r2SCAN predicts that an O atom (bonded to 1 In, 1 Ga and 1 Zn; to 2 In, 1 Ga and 1 Zn without the defect; 2.85 Å from the defect) at an O vacancy (charge +2; the missing O was bonded to 1 In, 1 Ga and 2 Zn; nearest metals Zn at 2.0 Å, Ga at 2.1 Å, Zn at 2.1 Å, In at 2.9 Å and Zn at 3.1 Å) in reduced-density amorphous InGaZnO₄ (ρ = 4.75 g cm⁻³) (remark: not checked against measurements; a learned potential made the glass; without the cell's charged background, about 0.2 eV higher per unit of positive charge; with the core hole its sign may differ) has an initial-state O 1s binding-energy shift (relative to its element's mean in the defect-free film) of -0.29 eV and an initial-state O 1s binding-energy shift (relative to the same atom without the defect) of -0.19 eV.